Computed values

Calculations on Br$_3$Cl$_4$P$_2$ [R3] with r2SCAN+D4 yield a ρ$_{calc}$ of 2.56 g cm⁻³ and an energy relative to competing phases of 63 meV/atom. With r2SCAN+rVV10, we obtain for BrF$_5$Rb$_2$Si [I4mm] a ρ$_{calc}$ of 3.72 g cm⁻³, an energy relative to competing phases of 38 meV/atom and an energy of cohesion of 4.46 eV per atom. Calculations on NiAs-type vanadium monosulfide (no spin) with r2SCAN yield a ρ$_{calc}$ of 5.21 g cm⁻³, an energy of cohesion of 4.82 eV per atom and a N(E$_F$) of 0.73 per eV per atom. Experiment gives VS (hexagonal, P63/mmc) a density of 4.89 g/cm³ (theoretical density). With r2SCAN, we obtain for AuCd [Fm$\bar{3}$m] a ρ$_{calc}$ of 11.81 g cm⁻³, an energy of cohesion of 2.32 eV per atom and a N(E$_F$) of 0.322 per eV per atom. In the lab, AuCd (trigonal, P31m) shows a density of 14.02 g/cm³ (298 K, X-ray density, X-ray diffraction).